{"compound": "MgZn2O3", "space_group": "P21", "system": "Sb substituting for Mg, 1 in 4", "method": "SCAN", "remark": "doubtful: it includes the strain energy of another functional's geometry", "ΔE_sub [eV]": 6.17}